Fe7Ir intermetallic in No. 139 by MS0 → density of states N(E) averaged over approximately EF ± 0.2 eV 0.743 states/eV per atom, spin polarisation of the electronic states near the Fermi level 37.71 %, largest atomic spin magnetic moment 2.540 μ_B
AgC4N3 in No. 46, +0.8% biaxial strain in the (010) plane by rev-vdW-DF2 (remark: doubtful) → CBM effective mass 4.20 mₑ
WTiO4 (tungsten titanium oxide) in No. 52 by CHGNet 0.3.0 (machine-learned potential) → atomic volume 11 Å^3/atom
ThRhAs (thorium rhodium arsenide) in No. 215 by MS2 → atomic volume 22 Å^3/atom
Pd3AuSn6 intermetallic in No. 166 by HSE06 → theoretical energy band gap 0.0 eV
ordered Mg0.5Hg0.5SnSe2 in No. 10 by GGA-PBEsol → atomic volume 24 Å^3/atom
Co5Pt4Ni intermetallic in No. 156 by GGA-PBEsol (remark: doubtful) → magnetic moment 1.1 μ_B/atom
MgCd2Sn2Se5 (magnesium cadmium tin selenide) in No. 166, R-3m order with 40% unlike pairs by HSE06 → theoretical energy band gap 0.4 eV
CoPt3Ni4 intermetallic in No. 123 by SevenNet-l3i5 (machine-learned potential) → lowest optical phonon frequency at Γ (imaginary shown as negative) 58.04 cm^-1
Y2CoNi4Si3 (yttrium cobalt nickel silicide) in No. 115, +1% uniaxial strain along [100] by SOGGA → density of states N(E) averaged over approximately EF ± 0.2 eV 0.816 states/eV per atom, spin polarisation of the electronic states near the Fermi level -20.75 %, largest atomic spin magnetic moment 1.531 μ_B, strain energy per atom 0.650 meV/atom, tension-positive uniaxial stress 1.658 GPa
ZrNi4Au4 intermetallic in No. 139 by PET-OMat-S (machine-learned potential) → formation enthalpy -0.1 eV per atom
zinc-blende SiGe in F-43m, +1% uniaxial strain along [001] by LDA → hole conductivity effective mass (directional harmonic mean) 0.153 mₑ, strain energy per atom 0.719 meV/atom, tension-positive uniaxial stress 1.142 GPa
Cu2ZnSiS4 in No. 7 by r²SCAN → hole conductivity effective mass (directional harmonic mean) 0.854 mₑ
ordered Ba0.5Ca0.5HfO3 in No. 225 by SevenNet-l3i5 (machine-learned potential) → atomic volume 14 Å^3/atom
β-MoGe2, +1.6% uniaxial strain along [110], other dimensions held by LDA → density of states N(E) averaged over approximately EF ± 0.2 eV 0.251 states/eV per atom, ⟨vF⟩ 3.767 10⁵ m/s
NiPtSe2 in Pnnm by MS-B86bl → atomic volume 17 Å^3/atom
ordered BeSn0.5Ge0.5P0.5As1.5 in No. 1, at 1.5 GPa by HSE06 → CBM effective mass 0.31 mₑ
CaVCrB6 in Imm2 by HSE12s → theoretical energy band gap 0.0 eV
SrCu3Ge4O12 in No. 204 by r²SCAN → magnetic moment 0.1 μ_B/atom
Ni3Te4 in C2/m, at 4.5 GPa by mBEEF → density of states N(E) averaged over approximately EF ± 0.2 eV 0.535 states/eV per atom
MgVBr6 in R-3, -1.5% biaxial strain in the (0001) plane by GGA-PBEsol → magnetic moment 0.1 μ_B/atom
ZrTe (zirconium telluride) in No. 109 by r²SCAN → density 7.467 g/cm³, mean NN distance 2.925 Å, a 3.830 Å, ⟨dNN⟩ (Zr site, 6-fold coordination) 2.925 Å
Fe2PdNi5 in Pbam, -0.5% biaxial strain in the (001) plane by GGA-PBEsol → longest Fe–neighbour distance in the first coordination sphere 2.594 Å, strain perpendicular to the (001) plane 0.613 %
C2H12Ga2N2 in No. 14 by LDA → theoretical energy band gap 4.5 eV
NaScTe2 (sodium scandium telluride) in No. 194 by GGA-PBEsol → elastic stiffness c13 20.63 GPa, elastic stiffness c33 58.75 GPa, elastic stiffness c44 10.76 GPa, polycrystalline Poisson's ratio ν (Hill average) 0.297, polycrystalline longitudinal elastic wave velocity vl 3.501 km s⁻¹, shear sound speed (polycrystalline) 1.881 km s⁻¹
Ni2SiO4 in Fd-3m, +1% biaxial strain in the (001) plane by GGA-PBEsol (remark: doubtful) → hole conductivity effective mass (directional harmonic mean) 1.456 mₑ
S in No. 63, at 6 GPa by r2SCAN+D3(BJ) → theoretical energy band gap 0.6 eV; vs measured: S (native sulfur, Fddd) at ambient pressure: band gap 2.6 eV (approximate)
Sr3TeS6 in No. 12 by r²SCAN → formation enthalpy -1.2 eV per atom
ZnRhSi2 (zinc rhodium silicide) in No. 129 by HSE06 → B0 141 GPa
CdIn2SiO6 in No. 146, R3 order with 38% unlike pairs by GGA-PBEsol → theoretical energy band gap 0.9 eV
MnS2 (manganese sulfide) in No. 166, on the lattice of TiS2 by r²SCAN → magnetic moment 1.0 μ_B/atom
Mg4SSe2Te in I-42m by GGA-PBEsol (remark: without LO-TO splitting) → ω_max(Γ) 324 cm^-1